DFT results

Calculations on the reaction BuPO3H2* → BuPO3H2 at a full inhibitor layer of butylphosphonic acid (bound by BuPO3H2 + OH* → PC4H10O3* + H2O; 3.4 per nm²) on amorphous TiO2 with 4.1×10¹⁴ OH/cm² (1.46 nm² surface unit cell) with transition-state theory on r2SCAN+rVV10 (remark: this method missed its lab check on layers' densities and losses; from a constrained structure, not a true saddle; one patch of a glass that a learned potential made; the loss may only thin the layer; with estimated vibrations) yield a log10 of the net rate per site in s⁻¹, ignoring competing reactions (150 °C) of -11.5, a log10 of the net rate per site in s⁻¹, ignoring competing reactions (250 °C) of -5.2, a log10 of the net rate per site in s⁻¹, ignoring competing reactions (350 °C) of -1.0 and a log10 of the net rate per site in s⁻¹, ignoring competing reactions (450 °C) of 2.0.
Calculations on the gas-phase electron-impact dissociative ionization TeOCl2 + e⁻ → O⁺ + TeCl2 + 2e⁻ with ωB97M-V//ωB97X-D3(BJ) (remark: not checked against measurements) yield a thermochemical threshold energy at 0 K of 17.32 eV.
Calculations on an O atom (bonded to 2 Ga and 2 Zn; 3.98 Å from the defect) at an O vacancy (charge 0; the missing O was bonded to 3 Ga; nearest metals Ga at 1.4 Å, Ga at 1.6 Å, Ga at 2.3 Å, Zn at 3.2 Å and Ga at 3.3 Å) in amorphous Ga-Zn mixed oxide with a molar Ga-to-Zn ratio of 2:1 with LAK on r2SCAN geometries (remark: such values missed their lab check; a learned potential made the glass) yield a quadrupole coupling C_Q of ¹⁷O of 2.41 MHz.
Calculations on the reactant complex of the gas-phase oxygen transfer RhCp + N2O → RhOCp + N2 (total spin 1) with ωB97M-V//ωB97X-D3(BJ) (remark: not checked against measurements) yield an enthalpy at 298 K relative to the separated reactants of -58.8 kJ/mol.
Calculations on a Zn atom (with a share of the trapped electrons; neighbours O at 1.91, 1.97 and 2.32 Å; nearest metal Zn at 2.48 Å; 4.25 Å from the defect) at interstitial H (charge -1; as a hydroxyl; nearest metals Zn at 2.4 Å, Zn at 2.5 Å, In at 2.6 Å, Zn at 2.7 Å and In at 2.9 Å) in amorphous In-Zn mixed oxide with a molar In-to-Zn ratio of 1:5 with DFT-r2SCAN (remark: not checked against measurements; a learned potential made the glass; it may ionize in a larger cell; metals trap two of the electrons, and in HSE06 such forms are almost never as stable as charge +1; without the cell's charged background, about 0.2 eV higher per unit of positive charge; with the core hole its sign may differ) yield an initial-state Zn 1s binding-energy shift (relative to its element's mean in the defect-free film) of 0.60 eV and an initial-state Zn 1s binding-energy shift (relative to the same atom without the defect) of 0.73 eV.
Calculations on the reaction [C2H3O2]* + MoF6 → F* + [C2H3O2]MoF5* at a full inhibitor layer of acetic acid (bound by AcOH + OH* → C2H3O2* + H2O; 5.4 per nm²), less one molecule per cell, on amorphous Al2O3 with 7.2 OH per nm² (1.11 nm² cell) with rev-vdW-DF2//r2SCAN+rVV10 (remark: not checked against measurements; from a constrained structure, not a true saddle; one patch of a glass that a learned potential made; the reference layer relaxed to a lower form; the slab has a lower form) yield a transition-state energy (relative to the separated reactants) of 0.45 eV and an activation barrier (from the adsorbed state) of 0.82 eV.
With DFT-PBEsol, we obtain for randomly located hydrogen interstitial defects (H_i) in IrAl [Pm-3m, cubic] (concentration of 11.8 per 100 host sites) (remark: a cell changed shape, which a film might not allow; not fully relaxed) a root-mean-square displacement of the atoms from their lattice sites of 0.14 Å, a largest principal strain against the perfect crystal at equal volume (in any cell, uncertain by up to 2 points) of 7.1 %, a mean number of Al neighbors of an interstitial of 2.7 and a mean number of Ir neighbors of an interstitial of 2.
With r2SCAN+rVV10, we obtain for an M-phase (P21/c) Hf0.5Zr0.5O2 (001) film with 12 layers of metal ions and vacuum on both sides (alternating Hf/Zr atomic layers, clean surfaces) (remark: not checked against measurements) a spacing between cation layers 1 and 2 (counted from the face with the higher vacuum level) of 2.642 Å, a spacing between cation layers 2 and 3 (counted from the face with the higher vacuum level) of 2.628 Å, a spacing between cation layers 3 and 4 (counted from the face with the higher vacuum level) of 2.617 Å, a spacing between cation layers 4 and 5 (counted from the face with the higher vacuum level) of 2.612 Å, a spacing between cation layers 5 and 6 (counted from the face with the higher vacuum level) of 2.610 Å and a spacing between cation layers 6 and 7 (counted from the face with the higher vacuum level) of 2.608 Å.